Computed values

We ran DFT-PBEsol on orthorhombic Ba5SrTi4O14 in Amm2, No. 38 and found that its E_form is -3.12 eV/atom.
When rhombohedral Al2SnBr6 in R3, No. 146 is calculated with SOGGA11 (remark: doubtful: it includes the strain energy of another functional's geometry), the E_form is -0.87 eV/atom.
We ran DFT-PBEsol on monoclinic trivanadium tetrasulfide in C2/m, No. 12 (remark: not the ground state) and found that its E_form is -1.12 eV/atom.
When Zn3CdSSe2Te in Pm is calculated with PET-OMAD-S (machine-learned potential), the E_form is -0.57 eV/atom.
We ran DFT-PBEsol on hexagonal Ti3Ni13 in P-6m2, No. 187 and found that its E_form is -0.35 eV/atom.
When RuAl6Si2 in P-62m is calculated with MS1 (remark: doubtful: it includes the strain energy of another functional's geometry), the E_form is -0.16 eV/atom.
We ran PET-OMAD-S (machine-learned potential) on Mg3Y3AuCu2 in P-62m and found that its E_form is -0.36 eV/atom.
We ran r2SCAN+SOC on orthorhombic Ti4Pd2Si3Ge in Amm2, No. 38 and found that its E_form is -0.77 eV/atom.